Calculated properties

Ru₃PtNi₂(100) slab (Pmma), slab thickness = 3.7 Å; PET-OMat-S (machine-learned potential); E_surf: 2.3 J/m²
TiPtSi2 (Pmn21), (100) surface, 8.0 Å film; DFT-PBEsol (remark: doubtful: the reference from which the result counts may be unsound); E_surf: 1.3 J/m²
LaSc₅Zn₄(101) slab (P4/mmm), slab thickness = 9.8 Å; vdW-DF3-opt2 (remark: doubtful: it includes the strain energy of another functional's geometry); E_surf: 1.5 J/m²
BaMgGaSn₂(100) slab (I4̄m2), slab thickness = 7.0 Å; DFT-PBEsol; E_surf: 0.7 J/m²
MgAg3 (P63/mmc), (0001) surface, 9.5 Å film; DFT-PBEsol (remark: doubtful: the k-mesh, or the interpolation on it, may be too coarse); E_surf: 1.0 J/m²
RhCoP (P4/nmm), (100) surface, 19.2 Å film; r2SCAN+rVV10; E_surf: 2.5 J/m²
W₇Ag(010) slab (Cmmm), slab thickness = 4.4 Å; EAM (force field); E_surf: 2.3 J/m²
PtSbSe(001) slab (P2₁3), slab thickness = 9.5 Å; hybrid DFT (HSE06) (remark: doubtful: it includes the strain energy of another functional's geometry); E_surf: 0.3 J/m²
Cs₂VF₄(100) slab (I4/mmm), slab thickness = 10.6 Å; DFT (r2SCAN) (remark: not the ground state); E_surf: 0.4 J/m²
Co₃CuAl₄(110) slab (P4/mmm), slab thickness = 4.0 Å; DFT (r2SCAN); E_surf: 2.2 J/m²
FeBi₂F₈(110) slab (C2/m), slab thickness = 11.5 Å; hybrid DFT (HSE06); E_surf: 0.4 J/m²
Ba₉Ga₄(110) slab (I4/m), slab thickness = 9.4 Å; HISS (remark: doubtful: it includes the strain energy of another functional's geometry); E_surf: 0.5 J/m²
NaTl₂CrCl₆(112̄0) slab (P3̄m1), slab thickness = 10.3 Å; DFT (r2SCAN); E_surf: 0.1 J/m²
LaNi₂SbN(100) slab (Cmcm), slab thickness = 7.5 Å; hybrid DFT (HSE06) (remark: doubtful: it includes the strain energy of another functional's geometry); E_surf: 1.2 J/m²
TiIrZn₂(001) slab (P2₁/m), slab thickness = 10.0 Å; DFT-PBEsol; E_surf: 1.5 J/m²
AgAsO₃(101̄1) slab (R3̄), slab thickness = 12.4 Å; DFT (r2SCAN) (remark: doubtful: it includes the strain energy of another functional's geometry); E_surf: 0.6 J/m²